Task: estimate the LAK on r2SCAN geometries result for R3m InGaZnO4 with 25% of the In atoms replaced by Ti (3.1×10²¹ cm⁻³) (crystal with separate Ga and Zn layers, neutral dopants in a periodic supercell, undoped r2SCAN lattice parameters, without SOC) (remark: not checked against measurements; dopant states pin the Fermi level, so the carrier count is an estimate).
Answer: mean energy of the lowest minority-spin Ti d level in the conduction band (above the valence band edge) 4.20 eV, bottom of the lowest minority-spin Ti d level in the conduction band (above the valence band edge) 3.87 eV, top of the lowest minority-spin Ti d level in the conduction band (above the valence band edge) 4.34 eV, filling of the lowest minority-spin Ti d level in the conduction band 0.0 % and share on Ti of the lowest minority-spin Ti d level in the conduction band 68 %